interface of CaSnO3 with Ca0.5Pb0.5ZrO3 on CaSnO3(001)
functional: a dielectric-dependent hybrid with spin–orbit coupling
remark: this method failed a lab check: barrier for electrons
electron barrier from CaSnO3 into Ca0.5Pb0.5ZrO3: 1.129 eV

interface of Sr0.5Pb0.5Hf0.25Ti0.75O3 with CaHfO3 on CaHfO3(001)
functional: a dielectric-dependent hybrid with spin–orbit coupling
remark: this method failed a lab check: barrier for electrons
electron barrier from Sr0.5Pb0.5Hf0.25Ti0.75O3 into CaHfO3: 2.665 eV

interface of GaAs with InAlP (In content 93.75%) on Al0.4375Ga0.5625As(001)
functional: HSE06 with spin–orbit coupling
electron barrier from GaAs into In0.9375Al0.0625P: -0.062 eV
hole barrier from GaAs into In0.9375Al0.0625P: 0.347 eV
calculated bandgap of GaAs: 1.290 eV
calculated bandgap of In0.9375Al0.0625P: 1.575 eV

interface of AlAsP (P content 75%) with AlAsP (P content 50%) on GaAs(110)
functional: HSE06 with spin–orbit coupling
electron barrier from AlAs0.25P0.75 into AlAs0.5P0.5: 0.080 eV
hole barrier from AlAs0.25P0.75 into AlAs0.5P0.5: -0.065 eV
calculated bandgap of AlAs0.25P0.75: 1.983 eV
calculated bandgap of AlAs0.5P0.5: 1.999 eV

interface of In0.3125Ga0.6875As0.375P0.625 with GaAsP (P content 18.75%) on GaAs(110)
functional: HSE06 with spin–orbit coupling
electron barrier from In0.3125Ga0.6875As0.375P0.625 into GaAs0.8125P0.1875: 0.006 eV
hole barrier from In0.3125Ga0.6875As0.375P0.625 into GaAs0.8125P0.1875: -0.177 eV
calculated bandgap of In0.3125Ga0.6875As0.375P0.625: 1.603 eV
calculated bandgap of GaAs0.8125P0.1875: 1.433 eV

In0.0625Al0.0625Ga0.875N/In0.1875Al0.8125N on GaN(0001)
functional: HSE06 with spin–orbit coupling
electron barrier from In0.0625Al0.0625Ga0.875N into In0.1875Al0.8125N: 0.422 eV
calculated bandgap of In0.0625Al0.0625Ga0.875N: 3.071 eV
calculated bandgap of In0.1875Al0.8125N: 3.668 eV

Hg0.375Cd0.625Te/In0.8125Ga0.1875Sb on InSb(110)
functional: HSE06 with spin–orbit coupling
remark: a layer has next to no gap; this method failed a lab check: barrier for electrons
electron barrier from Hg0.375Cd0.625Te into In0.8125Ga0.1875Sb: -0.205 eV

interface of GaAs with In0.0625Al0.9375As0.4375P0.5625 on GaAs(001)
functional: HSE06 with spin–orbit coupling
electron barrier from GaAs into In0.0625Al0.9375As0.4375P0.5625: -0.101 eV
hole barrier from GaAs into In0.0625Al0.9375As0.4375P0.5625: 0.729 eV
calculated bandgap of GaAs: 1.304 eV
calculated bandgap of In0.0625Al0.9375As0.4375P0.5625: 1.932 eV